{"compound": "the gas-phase dissociative electron attachment e⁻ + CBrI → CI + Br⁻", "method": "ωB97M-V//ωB97X-D3(BJ)", "remark": "not checked against measurements", "thermochemical threshold energy at 0 K [eV]": -0.55}